Calculated properties

Task: estimate the HSE06 result for BaHfS4 [C2/c] (remark: doubtful: two programs disagree under PBEsol).
Answer: CBM effective mass 1.81 mₑ

Q: What does PBEsol give for W4Ru5Al [P4/mmm]?
A: The mean density of states in a window of roughly ±0.2 eV centred on E$_{F}$ is 0.864 states/eV per atom.

Q: What does mBEEF give for 1T-Lu$_{2}$CCl$_{2}$?
A: The CBM effective mass is 0.48 mₑ.

Task: estimate the HSE06+D3(BJ) result for C$_{3}$H$_{6}$S [P2$_{1}$/c] (remark: doubtful: it includes the strain energy of another functional's geometry).
Answer: E$_{form}$ -0.09 eV/atom

Task: estimate the PET-OMAD-S (machine-learned potential) result for ZrTiPd2Si4 [Pm].
Answer: E$_{form}$ -0.59 eV/atom

Task: estimate the LDA result for Co$_{5}$Ga$_{4}$Al [P4/mmm] (uniaxial strain ε = -1.5% along [110]) (remark: doubtful: the average over energy may be far from the value at the Fermi level itself, and can even change the other way).
Answer: mean density of states in a window of roughly ±0.2 eV centred on E$_{F}$ 0.622 states/eV per atom

Q: What does rev-vdW-DF2 give for La$_{2}$CF$_{2}$ [R$\bar{3}$m] (remark: doubtful: two programs disagree under rev-vdW-DF2)?
A: The CBM effective mass is 0.58 mₑ.

Q: What does r2SCAN give for Al4Zr2C5 [R-3m] (+0.5% uniaxial strain along [1-100])?
A: The mean lateral strain ε$_{lat}$ is -0.105 %.